compound & space group & functional & calculated E_gap [eV] \\
\hline
RbKBa5MgFe4W2O19 & P63mc & HSE06 & 3.27 \\